single Mg atom on freestanding 1H-phase TaS2 monolayer with two S vacancies on opposite faces at nearest sites, at the relaxed adatom position
functional: rev-vdW-DF2
remark: the same calculation in r2SCAN+rVV10 missed its lab check
distance from the sheet's mid-plane: 2.35 Å

one Ag atom on free-standing pristine graphene, at 2% biaxial tension, at the transition state for passing through
functional: r2SCAN+rVV10
distance from the sheet's mid-plane: 0.62 Å
Bader charge of Ag: 0.59 e
Hirshfeld moment of Ag: 0.08 μB
net spin moment: 1 μB
shortest Ag-C distance: 2.03 Å
deformation energy of the sheet: 13.49 eV

Al adatom on free-standing graphene with a divacancy having 4 edge C atoms substituted by O, at the relaxed adatom position
functional: r2SCAN+rVV10
remark: this method missed its lab check
distance from the sheet's mid-plane: 1.45 Å

one Sc atom on substrate-free graphene with a complex of one C vacancy and 3 N substitutionals on its rim sites, at the relaxed adatom position
functional: r2SCAN+rVV10
remark: this method missed its lab check; an electronic state is unsure
distance from the sheet's mid-plane: 1.41 Å

one In atom on a free-standing graphene membrane with a N-substituted one-ring nanopore (6 C atoms missing, 6 rim atoms replaced by N), at the transition state for crossing the sheet
functional: r2SCAN+rVV10
distance from the sheet's mid-plane: 0.00 Å
Bader charge of In: 0.81 e
Hirshfeld moment of In: 0.00 μB
net spin moment: 0 μB
shortest In-N distance: 2.84 Å
deformation energy of the sheet: 0.04 eV

one In atom on a freestanding ML h-BN membrane with a tetra-vacancy (B site and its three nearest-neighbour sites empty), at the relaxed adatom position
functional: r2SCAN+rVV10
remark: this method missed its lab check
distance from the sheet's mid-plane: 1.90 Å

one Ir atom on free-standing graphene with a six-atom hole (one ring) whose 6 rim atoms are replaced by N, where it lands
functional: r2SCAN+rVV10
remark: this method missed its lab check
distance from the sheet's mid-plane: 0.00 Å

single Ga atom on freestanding 1T-HfS2 monolayer with two S vacancies at nearest sites on opposite faces, at the relaxed adatom position
functional: r2SCAN+rVV10
remark: this method missed its lab check
distance from the sheet's mid-plane: 2.38 Å

one Pd atom on unsupported monolayer h-BN with a hole formed by removing one N and its three neighbours, its 6 rim atoms replaced with O, at the relaxed adatom position
functional: r2SCAN+rVV10
remark: this method missed its lab check
distance from the sheet's mid-plane: 0.75 Å

one Mn atom on suspended single-layer 1H-MoTe2 containing one Mo vacancy, at the relaxed adatom position
functional: r2SCAN+rVV10
remark: this method missed its lab check
distance from the sheet's mid-plane: 3.24 Å

one Zr atom on free-standing graphene with a four-atom hole (one C and its three neighbours), at the transition state for passing through
functional: r2SCAN+rVV10
distance from the sheet's mid-plane: 0.02 Å
Bader charge of Zr: 2.15 e
Hirshfeld moment of Zr: 0.00 μB
net spin moment: 0 μB
shortest Zr-C distance: 2.33 Å
deformation energy of the sheet: 5.08 eV

one Na atom on free-standing monolayer h-BN with a single B vacancy, at 4% biaxial tension, where it lands
functional: r2SCAN+rVV10
remark: this method missed its lab check
distance from the sheet's mid-plane: 1.66 Å

free-standing h-BN monolayer with one B vacancy, the 3 atoms bordering it swapped for O, plus one Cd adatom, at the transition state for crossing the sheet
functional: r2SCAN+rVV10
distance from the sheet's mid-plane: 0.04 Å
Bader charge of Cd: 0.76 e
Hirshfeld moment of Cd: 0.00 μB
net spin moment: 0 μB
shortest Cd-B distance: 2.07 Å
shortest Cd-O distance: 2.13 Å

single Pt atom on freestanding pristine monolayer GaSe, at the relaxed adatom position
functional: r2SCAN+rVV10
remark: this method missed its lab check
distance from the sheet's mid-plane: 2.16 Å

Re adatom on free-standing graphene with a divacancy having 4 edge C atoms substituted by O, at its most stable site
functional: r2SCAN+rVV10
remark: a lower state that displaces an atom of the sheet isn't counted
distance from the sheet's mid-plane: 0.01 Å
Bader charge of Re: 1.57 e
Hirshfeld moment of Re: 2.16 μB
net spin moment: 3 μB
shortest Re-O distance: 1.97 Å
shortest Re-C distance: 2.01 Å

Co on free-standing pristine 1L 1H-WSe2 under +4% biaxial strain (tensile), at the relaxed adatom position
functional: r2SCAN+rVV10
remark: this method missed its lab check
distance from the sheet's mid-plane: 2.49 Å